PET-OMat-S (machine-learned potential) run on Co9Ta2W (space group R3m) finished: elastic stiffness c44 = 107.6 GPa, Voigt-Reuss-Hill Poisson ratio ν_VRH = 0.277, longitudinal wave velocity of the polycrystalline aggregate = 5.596 km/s, isotropic aggregate V_S = 3.107 km/s, Debye temperature from elastic constants = 452.0 K
SevenNet-0 (machine-learned potential) run on MoTiTe4 (space group P4/mmm), -1.5% biaxial strain in the (001) plane finished: strain energy E_s = 5.388 meV per atom, average of the two in-plane principal stresses (tension taken as positive) = -2.295 GPa